DFT results

Within r2SCAN meta-GGA, diffusion of interstitial silver in argutite (GeO2) (path: the lowest for long-range travel along one line, charge +1) (remark: a rival form or path lies close; not checked against measurements) is found to have a lowest eigenvalue of the saddle-point elastic dipole tensor relative to the orientation-averaged ground state (positive for lattice expansion) of -4.4 eV, a ΔP2 (ΔP1 ≤ ΔP2 ≤ ΔP3), principal values of the saddle-point elastic dipole minus the orientation-averaged ground-state dipole, positive = expansive of 1.5 eV and a largest principal value of the saddle-point elastic dipole tensor relative to the orientationally averaged ground-state dipole tensor (positive for lattice expansion) of 9.9 eV.